Calculated properties

According to ωB97X-D3(BJ), the gas-phase reaction HfI4 + Si(O)(OSiH3)2 → Hf(OSiI(OSiH3)2)I3 (second reactant: a molecular model of a silanone, which is an Si=O; surface modeled: silica) has a r_Hf–I (broken bond, product geometry) of 4.66 Å, a Mayer bond index for the cleaved Hf-I bond in the product of 0.00, a new Hf–O bond length in the product of 1.90 Å, a product Mayer bond order for the newly created Hf–O bond of 1.10, a new Si–I bond length in the product of 2.41 Å and a product Mayer bond order for the newly created Si–I bond of 1.12.
At the a collision-limit estimate on ωB97M(2)//PBE0-D3(BJ) level, the gas-phase reaction [Pb(OH)2]2 → 2 Pb(OH)2 (remark: not checked against measurements) shows an upper-bound log10 k(p→∞) at 200 °C, with k in s⁻¹ of 0.4, an upper-bound log10 k(p→∞) at 300 °C, with k in s⁻¹ of 3.6 and an upper-bound log10 k(p→∞) at 400 °C, with k in s⁻¹ of 5.9.